DFT results

crystal	space group	functional	calculated band gap [eV]
Hf2W	C2/m, no. 12	HSE	0.00
CdHgSSe	Pmm2, no. 25	r²SCAN	0.31
Lu3CuO6	P-1	HSE	1.79
CuGaSiSe4	Ama2	HSE	0.56